First-principles data

Ni3GeSi in Cmcm; PBEsol; unit-cell parameter a 3.248 Å; cell length b 10.94 Å; c 6.848 Å; density ρ 7.556 g/cm³; mean nearest-neighbour (NN) spacing 2.320 Å; minimum first-shell distance around Ni 2.295 Å
Ba2SrHf3O9 in Cmmm; PBE (remark: doubtful); hole effective mass m<sub>h</sub>* harmonically averaged over directions 1.205 m_0